Sr2TaSnO6 (space group P4/mmm) was studied in GGA-PBE (remark: doubtful), where its average DOS within approximately ±0.2 eV of the Fermi level equals 0.168 states/eV per atom. Within GGA-PBEsol, CoFe3 (space group Pm-3m, #221) (remark: doubtful) is found to have an average DOS within approximately ±0.2 eV of the Fermi level of 1.567 states/eV per atom, an average Fermi velocity of 3.238 10⁵ m/s and a free-carrier plasma energy averaged over all directions of 7.358 eV. Within GGA-PBEsol, ordered AlAs0.5Sb0.5 (space group P-4m2, #115) is found to have an average DOS within approximately ±0.2 eV of the Fermi level of 0.373 states/eV per atom. L21 Ni2MnSi was studied in GGA-PBEsol, where its average DOS within approximately ±0.2 eV of the Fermi level equals 0.691 states/eV per atom, its average Fermi velocity equals 3.853 10⁵ m/s, its spin polarization near the Fermi level equals -29.71 % and its maximum site-projected spin moment equals 3.111 μB.